Simulation summary

Within MACE-MPA-0+D3(BJ) (machine-learned potential), MgHgZnTe3 [Cm] (remark: without LO-TO splitting) is found to have a highest-frequency Γ mode without LO–TO splitting of 250 cm⁻¹.
Pb3TiF10 [Pmmm] was studied in PBEsol0, where its calculated lowest direct band-gap energy E_dir equals 4.047 eV.
Al12As9SbP2 [Pm] (+2.4% biaxial strain in the (010) plane, other dimensions held) was studied in GGA-PBE, where its mean nearest-neighbor separation equals 2.490 angstrom, its distance from phosphorus to the closest atom in its first coordination shell equals 2.447 angstrom and its first-shell P bond distance (max.) equals 2.458 angstrom.
A nanosheet of BiSbSTe2 (strained +0.5% along both in-plane axes) was studied in revPBE (remark: doubtful: the k-points may have missed a band edge, or a crossing of bands), where its ionization potential equals 5.22 eV.
Within SCAN, Cu2CoSnS4 [Fmm2] ((001) biaxial strain, ε = +2%) is found to have a largest single-site spin moment (m_max) of 2.210 μ_B.
Within GGA-PBEsol, AgAu2N [P4/mmm] ((001) biaxial strain, ε = -0.5%) (remark: without LO-TO splitting) is found to have a highest-frequency Γ mode without LO–TO splitting of 531 cm⁻¹.
tetragonal PbTiO3 (pressure: 4 GPa) was studied in r²SCAN, where its calculated energy gap equals 1.98 eV.
ordered Sn0.25Si0.75 [Fmm2] (+1.8% shear deformation between [100] and [001]) was studied in GFN1-xTB (tight binding), where its E_strain equals 0.645 meV/atom and its shearing stress (τ) equals 0.453 GPa.